r²SCAN predicts that Pt$_2$Rh$_5$W (I4/mmm) has an interband part of Im ε(ω) at a photon energy of 3 eV of 22 and an interband part of Im ε(ω) at a photon energy of 5 eV of 6.5.
r²SCAN shifted to the HSE06 gap gives HoKRb$_2$F$_6$ (Fm-3m) an E$_{onset}$ (direct absorption, α = 10/μm) of 9.32 eV, a direct-transition absorption coefficient α(589 nm) of 0.00 per μm and a maximum theoretical PV efficiency for a 0.5-micrometer-thick absorber (direct absorption only) of 0.0 %.